DFT results

Crystal; Space group; Method; Average volume per atom [Å³ per atom]
monoclinic Si2GeO6; Cm; hybrid DFT (HSE06); 9